With HSE, we obtain for TlLaO$_{2}$ (space group R$\bar{3}$m, no. 166) a calculated band gap of 2.83 eV. With r2SCAN+U, we obtain for Cs$_{3}$NiO$_{2}$(O$_{2}$)$_{2}$ (space group P$\bar{1}$, no. 2) a calculated band gap of 0.67 eV. Calculations on KCo$_{2}$S$_{2}$ (space group I4/mmm, no. 139) with r²SCAN yield a calculated band gap of 0.00 eV. With DD-RSH-CAM, we obtain for cotunnite-type calcium chloride a calculated band gap of 8.32 eV. As measured, CaCl2 (Pnnm) has a band gap of 10.5 eV (single crystal, XPS and quantum yield). With r2SCAN+U, we obtain for tetragonal ReTiRa2O6 (space group P4mm) a calculated band gap of 1.27 eV. Calculations on RbPaF$_{6}$ (space group Cmme, no. 67) with HSE yield a calculated band gap of 6.47 eV. With r²SCAN, we obtain for NaRuO$_{2}$ (space group P$\bar{1}$, no. 2) (spin-restricted) a calculated band gap of 0.63 eV. Calculations on FeSnF$_{5}$ (space group I4, no. 79) with r2SCAN+U yield a calculated band gap of 1.53 eV. Calculations on Al2Si3O8(OH)2 (space group P1) with HSE yield a calculated band gap of 7.33 eV. With GGA-PBE, we obtain for BaCS$_{3}$ (space group Pnma, no. 62) a calculated band gap of 1.08 eV. With GGA-PBE, we obtain for Ca3UN4 (space group I4/mmm) a calculated band gap of 1.36 eV. Calculations on BaRh$_{2}$Bi$_{2}$ (space group I4/mmm, no. 139) with r2SCAN+rVV10 yield a calculated band gap of 0.00 eV.